First-principles data

Q: What does r2SCAN+rVV10 give for Ba12FeSi3S20 (Pm)?
A: The minimum Si–S interatomic distance is 2.10 Å, the minimum Fe–S interatomic distance is 2.20 Å, the minimum Ba–S interatomic distance is 3.02 Å and the nearest-neighbour spacing d(S–S) is 3.06 Å.

Task: estimate the DFT (r2SCAN) result for Sn2CoSc2 (Ibam).
Answer: minimum Co–Sn interatomic distance 2.59 Å and minimum Sc–Co interatomic distance 2.68 Å

Q: What does DFT (r2SCAN) give for In3IrK (Pm-3m)?
A: The minimum Ir–In interatomic distance is 2.60 Å and the minimum K–In interatomic distance is 3.68 Å.

Q: What does DFT (r2SCAN) give for FeNi (C2/m)?
A: The nearest-neighbour spacing d(Fe–Fe) is 2.46 Å and the minimum Fe–Ni interatomic distance is 2.49 Å.

Task: estimate the DFT (r2SCAN) result for CuRhSrH6 (P312).
Answer: minimum Rh–H interatomic distance 1.67 Å, minimum Cu–H interatomic distance 1.79 Å and minimum Sr–H interatomic distance 2.39 Å

Q: What does DFT (r2SCAN) give for Mn4As3 (C2/m)?
A: The minimum Mn–As interatomic distance is 2.50 Å.

Task: estimate the DFT (r2SCAN) result for GaCuBaP2 (C2/m).
Answer: minimum Cu–P interatomic distance 2.35 Å, minimum Ga–P interatomic distance 2.38 Å and minimum Ba–P interatomic distance 3.12 Å

Q: What does DFT (r2SCAN) give for Cm(OH)2Br (P2_1/m)?
A: The minimum O–H interatomic distance is 0.97 Å, the minimum Cm–O interatomic distance is 2.40 Å and the minimum H–Br interatomic distance is 2.63 Å.

Q: What does DFT (r2SCAN) give for AlAgTi2 (P4/mmm)?
A: The minimum Ti–Al interatomic distance is 2.82 Å and the nearest-neighbour spacing d(Ag–Ag) is 2.85 Å.

Task: estimate the r2SCAN+U result for Fe6CuBa7F34 (C2/m).
Answer: minimum Cu–F interatomic distance 1.86 Å, minimum Fe–F interatomic distance 1.91 Å and minimum Ba–F interatomic distance 2.59 Å

Q: What does DFT (r2SCAN) give for InAuAg2 (F-43m)?
A: The nearest-neighbour spacing d(Ag–Ag) is 2.88 Å, the minimum Ag–Au interatomic distance is 2.88 Å and the minimum Au–In interatomic distance is 2.88 Å.

Q: What does DFT (r2SCAN) give for Ba8Bi4Zr3O24 (I4/mmm)?
A: The minimum Bi–O interatomic distance is 2.00 Å, the minimum Zr–O interatomic distance is 2.08 Å and the minimum Ba–O interatomic distance is 2.82 Å.

Task: estimate the r2SCAN+U result for Cu2MnTi3P6O24 (P1).
Answer: minimum P–O interatomic distance 1.49 Å, minimum Ti–O interatomic distance 1.86 Å, minimum Mn–O interatomic distance 1.89 Å and minimum Cu–O interatomic distance 2.03 Å

Q: What does r2SCAN+rVV10 give for ZrCl3 (C2/m)?
A: The minimum Zr–Cl interatomic distance is 2.49 Å.

Q: What does DFT (r2SCAN) give for Sr2H3Br (P-3m1)?
A: The minimum Sr–H interatomic distance is 2.42 Å, the nearest-neighbour spacing d(H–H) is 2.64 Å and the minimum Sr–Br interatomic distance is 3.28 Å.

Task: estimate the r2SCAN+U result for VYbLi2F8 (I-4).
Answer: minimum Li–F interatomic distance 1.88 Å, minimum V–F interatomic distance 2.04 Å and minimum Yb–F interatomic distance 2.20 Å